Q: What does r2SCAN+rVV10 give for amorphous Ge23Sb23Se29Te25 (remark: a learned potential made the glass; its conductivities tend to be high)?
A: The κ_min (Cahill-Pohl, 300 K) is 0.27 W/mK, the high-temperature minimum thermal conductivity (Cahill model) is 0.27 W/mK, the vL is 2.36 km/s and the transverse sound speed cT is 1.26 km/s.

Q: What does r2SCAN+rVV10 give for amorphous La51Nb49 oxide (remark: a learned potential made the glass)?
A: The κ_min (Cahill-Pohl, 300 K) is 0.77 W/mK, the high-temperature minimum thermal conductivity (Cahill model) is 0.84 W/mK, the vL is 4.58 km/s and the transverse sound speed cT is 2.25 km/s.

Task: estimate the r2SCAN+rVV10 result for amorphous As31Ge13Se56 (remark: a learned potential made the glass; its conductivities tend to be high).
Answer: κ_min (Cahill-Pohl, 300 K) 0.27 W/mK, high-temperature minimum thermal conductivity (Cahill model) 0.27 W/mK, vL 2.24 km/s and transverse sound speed cT 1.21 km/s

Task: estimate the r2SCAN+rVV10 result for amorphous Hf62Si27Zr11 oxide (remark: a learned potential made the glass).
Answer: κ_min (Cahill-Pohl, 300 K) 0.89 W/mK, high-temperature minimum thermal conductivity (Cahill model) 0.98 W/mK, vL 4.62 km/s and transverse sound speed cT 2.52 km/s

Q: What does r2SCAN+rVV10 give for melt-quenched amorphous Ge11As23Se66 (at.%) (remark: a learned potential made the glass; its conductivities tend to be high)?
A: The κ_min (Cahill-Pohl, 300 K) is 0.25 W/mK, the high-temperature minimum thermal conductivity (Cahill model) is 0.25 W/mK, the vL is 2.10 km/s and the transverse sound speed cT is 1.11 km/s.

Q: What does r2SCAN+rVV10 give for melt-quenched amorphous Hf0.7Al0.25Si0.05O0.75N0.75 (remark: a learned potential made the glass)?
A: The κ_min (Cahill-Pohl, 300 K) is 0.98 W/mK, the high-temperature minimum thermal conductivity (Cahill model) is 1.1 W/mK, the vL is 5.16 km/s and the transverse sound speed cT is 2.74 km/s.

Q: What does r2SCAN+rVV10 give for melt-quenched amorphous H8N8Si84 (ρ = 2.337 g/cm³) (remark: a learned potential made the glass)?
A: The κ_min (Cahill-Pohl, 300 K) is 1.1 W/mK, the high-temperature minimum thermal conductivity (Cahill model) is 1.4 W/mK, the vL is 7.74 km/s and the transverse sound speed cT is 4.49 km/s.

Task: estimate the r2SCAN+rVV10 result for melt-quenched amorphous SiO2–Al2O3–GeO2 (60.5 mol% SiO2, 16.3 mol% Al2O3, 23.3 mol% GeO2) (remark: a learned potential made the glass).
Answer: κ_min (Cahill-Pohl, 300 K) 0.99 W/mK, high-temperature minimum thermal conductivity (Cahill model) 1.1 W/mK, vL 5.44 km/s and transverse sound speed cT 3.22 km/s

Task: estimate the r2SCAN+rVV10 result for amorphous As34Ge30Te36 (remark: a learned potential made the glass; its conductivities tend to be high).
Answer: κ_min (Cahill-Pohl, 300 K) 0.31 W/mK, high-temperature minimum thermal conductivity (Cahill model) 0.32 W/mK, vL 2.59 km/s and transverse sound speed cT 1.44 km/s

Q: What does r2SCAN+rVV10 give for melt-quenched amorphous Si64N21O7H8 (at.%, ρ = 2.140 g/cm³) (remark: a learned potential made the glass)?
A: The κ_min (Cahill-Pohl, 300 K) is 1.1 W/mK, the high-temperature minimum thermal conductivity (Cahill model) is 1.3 W/mK, the vL is 7.10 km/s and the transverse sound speed cT is 4.31 km/s.

Q: What does r2SCAN+rVV10 give for melt-quenched amorphous SiO2–GeO2–Al2O3 (59.7 mol% SiO2, 29.8 mol% GeO2, 10.5 mol% Al2O3) (remark: a learned potential made the glass; the cells have voids)?
A: The κ_min (Cahill-Pohl, 300 K) is 0.92 W/mK, the high-temperature minimum thermal conductivity (Cahill model) is 1.0 W/mK, the vL is 5.16 km/s and the transverse sound speed cT is 3.01 km/s.

Task: estimate the r2SCAN+rVV10 result for melt-quenched amorphous Al2O3–SiO2–BaO (56.2 mol% Al2O3, 34.4 mol% SiO2, 9.4 mol% BaO) (remark: a learned potential made the glass).
Answer: κ_min (Cahill-Pohl, 300 K) 1.2 W/mK, high-temperature minimum thermal conductivity (Cahill model) 1.5 W/mK, vL 6.53 km/s and transverse sound speed cT 3.73 km/s